DFT results

SevenNet-0 (machine-learned potential) run on Hf3Zr9O4 (R32), F substituting for O (next to 3 Hf and 3 Zr), 1 in 8 finished: ΔE_sub = 1.57 eV
AM05 run on AlSb (F-43m), B substituting for Al, 1 in 27 (remark: doubtful: it includes the strain energy of another functional's geometry) finished: ΔE_sub = 1.88 eV
r2SCAN+D3(BJ) run on CdZn2Te3 (C2221), B substituting for Zn (site 2 of 2), 1 in 8 finished: ΔE_sub = 3.65 eV
r2SCAN+D3(BJ) run on titanium aluminum carbide (Ti₃AlC) (R3̄m, #166), S replacing C, 1-in-7 replacement finished: ΔE_sub = 0.79 eV
r2SCAN run on alpha-NiMoO₄, W replacing Mo (site 1 of 2), 1-in-4 replacement finished: ΔE_sub = -0.77 eV
HSE06 run on magnesium nickel phosphide (MgNiP) (P6₃/mmc, #194), B replacing P, 1-in-8 replacement (remark: doubtful) finished: ΔE_sub = 2.07 eV
r2SCAN+SOC run on fluorite-type CoSi2 (Fm-3m), W substituting for Si, 1 in 16 finished: ΔE_sub = 1.00 eV
HSE06 run on CuHfNS (R3̄m, #166), I replacing S, 1-in-8 replacement (remark: doubtful: it includes the strain energy of another functional's geometry) finished: ΔE_sub = 2.53 eV
r2SCAN run on strontium magnesium tin silicide (SrMg₂SnSi) (I4mm, #107), Sb replacing Sn, 1-in-5 replacement finished: ΔE_sub = -0.40 eV
PET-OMat-S (machine-learned potential) run on erbium manganese silicide (ErMn₂Si₂) (I4/mmm, #139), La replacing Er, 1-in-5 replacement finished: ΔE_sub = 0.65 eV
r2SCAN run on strontium gold silicide (SrAuSi) (P6̄m2, #187), Pb replacing Si, 1-in-8 replacement finished: ΔE_sub = 0.24 eV
SevenNet-0 (machine-learned potential) run on Ti3Pt (Pm-3n), Co substituting for Pt, 1 in 8 finished: ΔE_sub = 2.00 eV
vdW-DF3-opt1 run on Mg3FeAl9Si5 (P-62m), Zn substituting for Al (3-fold site), 1 in 18 (remark: doubtful: it includes the strain energy of another functional's geometry) finished: ΔE_sub = 0.31 eV
LDA run on Pb₄SeTe₃ (Pm, #6), Sn replacing Pb (site 3 of 4), 1-in-16 replacement finished: ΔE_sub = 0.29 eV
SevenNet-l3i5 (machine-learned potential) run on Si₇CGe₆ (R3, #146), Al replacing Si (site 2 of 3), 1-in-14 replacement finished: ΔE_sub = -0.26 eV
HSE06 run on magnesium nickel arsenide (Mg₂Ni₃As) (R3̄m, #166), Zn replacing Ni, 1-in-12 replacement (remark: doubtful: it includes the strain energy of another functional's geometry) finished: ΔE_sub = 0.64 eV
MACE-MPA-0 (machine-learned potential) run on VWMoMn intermetallic (F4̄3m, #216), Sb replacing vanadium, 1-in-8 replacement finished: ΔE_sub = 1.44 eV
LDA run on zirconium tin sulfide (ZrSn₂S₆) (P3̄1m, #162), I replacing S, 1-in-18 replacement (remark: doubtful: it includes the strain energy of another functional's geometry) finished: ΔE_sub = -0.43 eV
LDA run on Sb₄O₅Cl₂ (P2₁/c, #14), F replacing Cl, 1-in-8 replacement (remark: doubtful: it includes the strain energy of another functional's geometry) finished: ΔE_sub = -1.62 eV
r2SCAN+SOC run on SrCaLa₂In₄ intermetallic (R3̄m, #166), Ga replacing In (14-fold site), 1-in-16 replacement (remark: doubtful: it includes the strain energy of another functional's geometry) finished: ΔE_sub = 0.18 eV
r2SCAN+rVV10 run on sodium barium ruthenium oxide (NaBa₃RuO₆) (R3̄c, #167), Fe replacing Ru, 1-in-4 replacement (remark: not the ground state) finished: ΔE_sub = 0.03 eV
HSE06 run on Ru₆NiAl₇ intermetallic (R3̄, #148), Si replacing Al (next to 1 Ni and 7 Ru), 1-in-14 replacement finished: ΔE_sub = -0.51 eV
r2SCAN+SOC run on Sc3PtAu2In3 (P31m), Mg substituting for In, 1 in 9 (remark: doubtful: it includes the strain energy of another functional's geometry) finished: ΔE_sub = 0.35 eV
HSE06 run on YIr4B4 (P42/n), O substituting for B, 1 in 16 (remark: doubtful: it includes the strain energy of another functional's geometry) finished: ΔE_sub = -0.07 eV